Simulation summary

## gaseous TeH(OSiMe3), name: hydrido(trimethylsiloxo)tellurium
G0W0@ωB97X-D3(BJ)//ωB97X-D3(BJ) results
remark: not checked against measurements
EB of occupied level 14 (numbered from the HOMO, degenerate levels grouped): 23.0 eV
EB of occupied level 15 (numbered from the HOMO, degenerate levels grouped): 29.8 eV